compound, symmetry, system, functional, remark, result
β-Si3N4(0001) with 6.0 NH2 and 6.0 NH per nm², -, "band of the N-H stretch of hydrogen-bonded NH bonded to two Si (the lower in wavenumber of 2 such; one mode per cell) at the reacting site after the step N-H* + SiHCl3 → N-SiHCl2* + HCl, 1.5 nm² cell", r²SCAN+rVV10, such values missed their lab check in r2SCAN+rVV10; the product may have lower forms; rough for a hydrogen-bonded group, anharmonicity-corrected wavenumber (Morse model) 3013 cm-1
"SiMe3(NMe2) adsorbed on hydroxylated monoclinic ZrO2(-111), with 2.3 terminal OH, 2.3 bridging OH and 2.3 H2O per nm²", -, "coverage 0.75 × 10¹⁴ cm⁻², molecular state", ωB97M-V//r²SCAN+rVV10, not checked against measurements, adsorption energy (negative if bound) -0.84 eV
titanium, "P6₃/mmc, no. 194", "potassium diffusion via vacancies, substitutional on the Ti site, paired with V_Ti", PBEsol on r²SCAN geometries, the same calculation in r2SCAN missed its lab check on differences between solutes; a structure wasn't relaxed in its final electronic state, activation energy of diffusion with equilibrium vacancies 2.36 eV; Q at fixed vacancy concentration 0.14 eV
hafnium zirconate, "Pc, no. 7", "complex of tantalum substituting for hafnium and lanthanum substituting for zirconium, polar orthorhombic phase, Hf and Zr in alternate (001) planes, charge +1, spin 1/2, about C1 symmetry, nucleus: La with 8 O at 2.29 to 2.88 Å, part of the defect, 2.32 Å from the atom with the most spin", HSE06, "a lower, rearranged state exists; the isotropic part lacks core polarization", ¹³⁹La isotropic hyperfine coupling constant 125 MHz; anisotropic HF constant b of ¹³⁹La (defined by A∥ = a + 2b) 46.5 MHz